Simulation summary

Ti(OMe)4 adsorbed on bare TiN(100), non-dissociative adsorption, θ = 0.86 nm⁻²
functional: vdW-DF2
closest bonding distance of adsorbate Ti to surface N: 1.92 Å